DFT results

Task: estimate the HSE06 result for Au₄InSn₂Sb (gold indium tin antimonide) in I4/mmm.
Answer: computed bandgap 0.00 eV

Q: What does MACE-MPA-0 (machine-learned potential) give for intermetallic AlCrRh₄Ga₂ in P4/mmm?
A: The volume is 13.9 Å^3/atom.

Task: estimate the HSE06 result for CdGePAs in P1.
Answer: formation enthalpy -0.15 eV atom⁻¹

Task: estimate the CHGNet 0.3.0 (machine-learned potential) result for Mn2MoN in R3m (+1% biaxial strain in the (11-20) plane).
Answer: volume 11.2 Å^3/atom